Computed values

| Formula | Space group | Theory | Remark | Bulk over shear modulus | Longitudinal sound speed [km/s] | Transverse sound speed [km/s] | Mean sound speed [km/s] | Debye temperature [K] | Minimum lattice thermal conductivity [W/(m K)] |
|---|---|---|---|---|---|---|---|---|---|
| CuNi2Co3S8 | R3m | r²SCAN | metallic, and in good metals electrons carry most of the heat | 2.21 | 6.00 | 3.19 | 3.56 | 432 | 1.1 |
| hexagonal In3RhSc3Ge2 | P-62m | r²SCAN | metallic, and in good metals electrons carry most of the heat | 1.74 | 5.05 | 2.88 | 3.20 | 352 | 0.82 |
| monoclinic In2MgF4 | C2/c | r²SCAN | - | 2.16 | 2.84 | 1.52 | 1.70 | 198 | 0.50 |
| orthorhombic Ga2CaO4 | Pbcm | r²SCAN | - | 1.41 | 5.85 | 3.53 | 3.91 | 511 | 1.4 |
| orthorhombic Fe2ScSiC | Cmcm | r²SCAN | metallic, and in good metals electrons carry most of the heat | 2.00 | 6.98 | 3.82 | 4.26 | 548 | 1.5 |
| Sr3Mg2P4 | C2/m | r²SCAN | - | 1.48 | 5.54 | 3.30 | 3.65 | 374 | 0.80 |
| rhombohedral U3MnRb2O11 | R-3c | r2SCAN+U | - | 2.41 | 4.76 | 2.46 | 2.76 | 332 | 0.88 |
| orthorhombic FeYSr2O5 | Cmc2_1 | r2SCAN+U | - | 1.76 | 5.79 | 3.29 | 3.66 | 448 | 1.2 |
| rhombohedral C21H15BiO6 | R3 | r2SCAN+rVV10 | - | 2.22 | 3.34 | 1.77 | 1.98 | 275 | 0.84 |
| orthorhombic ordered LaTe0.2S0.8 | Immm | r2SCAN+rVV10 | metallic, and in good metals electrons carry most of the heat | 2.08 | 4.72 | 2.55 | 2.85 | 283 | 0.61 |
| tetragonal AlNi9Nb2 | P4/mmm | r²SCAN | metallic, and in good metals electrons carry most of the heat | 2.41 | 6.23 | 3.22 | 3.60 | 472 | 1.4 |
| La2CoNi3As4 | P-4m2 | r²SCAN | metallic, and in good metals electrons carry most of the heat | 1.82 | 5.13 | 2.89 | 3.21 | 372 | 0.92 |
| Zr2VCo2 | Immm | r²SCAN | metallic, and in good metals electrons carry most of the heat | 3.65 | 5.52 | 2.47 | 2.79 | 331 | 0.93 |
| SrAgZn2Al | Imm2 | r²SCAN | metallic, and in good metals electrons carry most of the heat | 2.44 | 4.05 | 2.09 | 2.34 | 252 | 0.60 |
| orthorhombic SnIn3La4 | Pmm2 | r²SCAN | metallic, and in good metals electrons carry most of the heat | 1.89 | 3.69 | 2.06 | 2.29 | 213 | 0.42 |
| triclinic CuC2NH2Br | P-1 | r2SCAN+rVV10 | - | 2.89 | 2.96 | 1.44 | 1.62 | 203 | 0.58 |
| tetragonal HfMn2S4 | P4_122 | r²SCAN | - | 2.60 | 4.77 | 2.41 | 2.70 | 292 | 0.71 |
| monoclinic SrNiP2O8 | C2/m | r2SCAN+U | - | 1.50 | 6.40 | 3.81 | 4.22 | 550 | 1.5 |
| tetragonal In4Pd5Sc | P4/mmm | r²SCAN | metallic, and in good metals electrons carry most of the heat | 3.66 | 4.24 | 1.90 | 2.14 | 246 | 0.66 |
| orthorhombic HfCuKS3 | Cmcm | r²SCAN | - | 1.56 | 4.14 | 2.44 | 2.70 | 290 | 0.65 |
| tetragonal Zn2PtMn | I4/mmm | r²SCAN | metallic, and in good metals electrons carry most of the heat | 2.37 | 4.51 | 2.35 | 2.62 | 323 | 0.87 |
| hexagonal ordered Rb0.5K0.5Te | P-62m | r2SCAN+rVV10 | - | 2.14 | 2.61 | 1.40 | 1.56 | 131 | 0.24 |
| tetragonal AuCa2SrBa | P4/mmm | r²SCAN | metallic, and in good metals electrons carry most of the heat | 1.74 | 3.16 | 1.80 | 2.00 | 169 | 0.30 |
| La2AgGaTe5 | Cmc21 | r2SCAN+rVV10 | - | 2.28 | 3.40 | 1.79 | 2.00 | 191 | 0.40 |